HSE06 hybrid DFT predicts that Mo3Ag (No. 65) has a computed band gap of 0.00 eV.
DFT (PBEsol) gives Ba2AlInSn2H2 (Pm) a computed band gap of 0.55 eV.